[r2SCAN] cubic NiPtBe₂(110) [Fm3̄m, cubic], without spin polarization: work function φ = 5.3 eV
[r2SCAN] tetragonal ordered Sr₂Ge₀.₅Si₀.₅ [P4/mmm, tetragonal]: bulk modulus B = 30 GPa
[r2SCAN] BaMg2Bi2 [P-3m1], (11-20) surface: surface energy γ = 0.5 J m-2
[HSE06] rhombohedral BaSnO₃ [R3̄, rhombohedral]: computed band-gap energy = 4.4 eV [expt.: BaSnO3 (perovskite, Pm-3m): band gap 3.1 eV]